First-principles data

## gamma-caesium lead triiodide
r²SCAN0 results
calculated band gap: 4.10 eV

## trigonal CoRh₂ (P-3m1, trigonal)
PBEsol results
remark: without LO-TO splitting
highest-frequency Γ mode without LO–TO splitting: 281 cm^-1

## GeS₅Sc₅, film, in (100) orientation,, film thickness ~11 Å, plane indexed on the ordered lattice, Y replacing the outermost Sc atoms
HSE06 results
vacuum work function: 3.03 eV

## hexagonal In₂N₄NbTa (P-6m2, hexagonal), point defect C_N (next to 3 In and 3 Nb), with 6.25% carbon
r2SCAN results
N(E) within ~0.4 eV of EF: 0.162 states/eV per atom

## tetragonal FeNi₂Pt (P4/mmm, tetragonal)
r2SCAN results
lattice parameter a: 3.659 Å
c-axis length: 3.662 Å

## tetragonal AlFe₄Si₃ (P4/mmm, tetragonal)
HSEsol results
N(E) within ~0.4 eV of EF: 0.153 states/eV per atom

## monoclinic Al₂Pd₈Sb (C2/m, monoclinic), (100) surface plane, 19.8 Å thick
HSE03 results
calculated band gap: 0.00 eV

## Y6CSe3S2 (C2/m), (010) surface, 17.4 Å film
LDA results
remark: doubtful: it includes the strain energy of another functional's geometry
γ_surf: 1.16 J m-2

## Zn2In3, (100) film, about 11 Å thick, with Al for the outermost In
HSE06 results
remark: doubtful
N(E) within ~0.2 eV of EF: 0.414 states/eV per atom

## monoclinic Fe₂NiPt₂Si₂ (Cm, monoclinic)
HSE06 results
formation energy per atom: -0.51 eV per atom

## kesterite-type copper zinc tin selenide
r2SCAN results
calculated E_LUMO − E_HOMO: 0.080 eV

## monoclinic Ge₂N₈Si₃Sn (Pm, monoclinic), point defect V_N⁰ (site 6 of 8), 28 atoms per supercell, pure elements as reference
LDA results
remark: doubtful: it includes the strain energy of another functional's geometry
E_form: 3.83 eV

## Heusler AlCo₂Nb (Fm-3m, cubic), point defect V_Al⁰, 32-atom simulation cell
r2SCAN results
average outward displacement of the defect's nearest neighbors: 0.014 Å
largest atomic shift in the host crystal: 0.047 Å

## cubic IrRuSc₂ (Fm-3m, cubic), (110) surface plane, 9.0 Å thick
r2SCAN results
γ_surf: 2.23 J m-2

## hexagonal Pt₃Zr₅ (P6₃/mcm, hexagonal), point defect Nb_Zr (8-fold site), 1 out of 20
PBEsol results
ΔE_sub: 0.25 eV

## CaRh2GaGe (I4mm), neutral Ca vacancy, 25-atom cell
r2SCAN results
average outward displacement of the defect's nearest neighbors: -0.001 Å
largest atomic shift in the host crystal: 0.054 Å